CsBiO2 (space group C2/c), neutral Bi vacancy, 32-atom cell, from the pure elements / MACE-MPA-0 (machine-learned potential) / formation energy: 3.98 eV
monoclinic Ga5CuTe8 (space group #5), neutral Te-site vacancy (site 3 of 4), 42-atom cell, from the pure elements / PET-OMAD-S (machine-learned potential) / formation energy: 1.69 eV
trigonal Au2NiSb6 (space group #162), neutral Au-site vacancy, 27-atom cell, from the pure elements / MS-B86bl (remark: doubtful: it includes the strain energy of another functional's geometry) / formation energy: 1.12 eV
cubic InCu4Ca (space group #216), neutral N interstitial, 24-atom cell, from the pure elements / GGA-PBEsol / formation energy: 0.96 eV
cubic PdTi4S8 (space group #216), neutral Pd-site vacancy, 52-atom cell, from the pure elements / PET-MAD-S 1.6 (machine-learned potential) / formation energy: 0.14 eV
trigonal Pt2Ti2Se5Te3 (space group #156), neutral Te interstitial, 36-atom cell, from the pure elements / LDA (remark: doubtful: it includes the strain energy of another functional's geometry) / formation energy: 0.38 eV
tetragonal Al8Fe4Eu (space group #139), neutral Al-site vacancy (10-fold site), 26-atom cell, from the pure elements / GGA-PBEsol / formation energy: 2.71 eV
hexagonal Sc2AsTe (space group #194), neutral Sc-site vacancy, 32-atom cell, from the pure elements / GGA-PBEsol / formation energy: 2.88 eV
monoclinic Ga2In5P3As4 (space group #8), neutral In-site vacancy (site 2 of 5), 42-atom cell, from the pure elements / TM (remark: doubtful: it includes the strain energy of another functional's geometry) / formation energy: 3.07 eV
orthorhombic MgCaSrPSb (space group #36), neutral Sr-site vacancy, 30-atom cell, from the pure elements / PET-OMat-S+D3(BJ) (machine-learned potential) / formation energy: 4.29 eV
monoclinic Pd2AsSe (space group #14), neutral Se interstitial, 32-atom cell, from the pure elements / optB88-vdW (remark: doubtful: it includes the strain energy of another functional's geometry) / formation energy: 2.47 eV
cubic InCuPtHf (space group #216), neutral O interstitial, 32-atom cell, from the pure elements / MACE-MPA-0 (machine-learned potential) / formation energy: -1.87 eV
tetragonal BiPd6Zr (space group #123), neutral Pd-on-Bi antisite defect, 32-atom cell, from the pure elements / r²SCAN+SOC / formation energy: 0.00 eV
rhombohedral Sn4ZnRh2 (space group #166), neutral Sn-on-Zn antisite defect, 28-atom cell, from the pure elements / MACE-MPA-0 (machine-learned potential) / formation energy: 0.21 eV
monoclinic ordered InAs0.2Sb0.8 (space group #8), neutral Sb-site vacancy (site 1 of 4), 30-atom cell, from the pure elements / r²SCAN (remark: doubtful) / formation energy: 2.50 eV
trigonal Mo2S2SeTe (space group #156), neutral Te-on-S antisite defect (site 2 of 2), 24-atom cell, from the pure elements / rev-vdW-DF2 / formation energy: 1.28 eV
MgScIrPt (space group P4mm), neutral Ir vacancy, 32-atom cell, from the pure elements / r²SCAN / formation energy: 1.69 eV
Sn2BiSb3Te8 (space group Cm), neutral Te vacancy (site 6 of 8), 42-atom cell, from the pure elements / r²SCAN+rVV10 / formation energy: 1.68 eV
monoclinic Ru3Sr2O8 (space group #12), neutral Ru-site vacancy (site 1 of 2), 26-atom cell, from the pure elements / PET-OMat-S (machine-learned potential) / formation energy: 2.02 eV
rhombohedral Pb2AgLiCl6 (space group #146), neutral Ag-on-Pb antisite defect (site 1 of 2), 40-atom cell, from the pure elements / MACE-MPA-0 (machine-learned potential) / formation energy: 2.17 eV
tetragonal AlRh4La2Ge3 (space group #115), neutral Rh-site vacancy (site 3 of 3), 30-atom cell, from the pure elements / optB86b-vdW (remark: doubtful: it includes the strain energy of another functional's geometry) / formation energy: 1.63 eV
tetragonal PtIr (space group #129), neutral Pt-site vacancy, 32-atom cell, Pt-rich / HSE (remark: doubtful: it includes the strain energy of another functional's geometry) / formation energy: 1.49 eV
NpH3 (space group P-3m1), neutral H vacancy (site 1 of 3), 48-atom cell, H-rich / GGA-PBEsol (remark: doubtful: the cells may differ in a second way, such as a distortion that only some of them made, so their differences needn't come from the stated change) / formation energy: 0.36 eV
BaScP (space group P4/nmm), neutral Sc vacancy, 24-atom cell, from the pure elements / GGA-PBEsol / formation energy: 1.20 eV
monoclinic Sn2Au2Pd (space group #15), neutral Pd interstitial, 30-atom cell, from the pure elements / PET-OMAD-S (machine-learned potential) / formation energy: 0.48 eV
tetragonal AuNb2Ta3 (space group #123), neutral He interstitial, 24-atom cell, from the pure elements / HSE (remark: doubtful: it includes the strain energy of another functional's geometry) / formation energy: 3.15 eV
cubic RuTiSr2O6 (space group #225), neutral Ti-on-Sr antisite defect, 40-atom cell, from the pure elements / LDA (remark: doubtful: it includes the strain energy of another functional's geometry) / formation energy: 1.77 eV
LiLa2MoO6 (space group P21/c), neutral O vacancy (site 3 of 3), 40-atom cell, from the pure elements / vdW-DF2 (remark: doubtful: it includes the strain energy of another functional's geometry) / formation energy: 5.45 eV
Ba2MgGa3Al4 (space group P-4m2), neutral Ga vacancy (5-fold site), 30-atom cell, from the pure elements / PET-OMat-S (machine-learned potential) / formation energy: 1.67 eV
monoclinic CdNaSbS3 (space group #15), neutral S-site vacancy (4-fold site), 24-atom cell, from the pure elements / HSE (remark: doubtful: it includes the strain energy of another functional's geometry) / formation energy: 1.76 eV
rhombohedral CoRuTa2Si2 (space group #166), neutral Si-site vacancy, 24-atom cell, from the pure elements / MACE-MPA-0 (machine-learned potential) / formation energy: 1.88 eV
trigonal Cr3Ti3CN5 (space group #156), neutral Cr-site vacancy (site 3 of 3), 48-atom cell, from the pure elements / r²SCAN+rVV10 (remark: not the ground state) / formation energy: 2.70 eV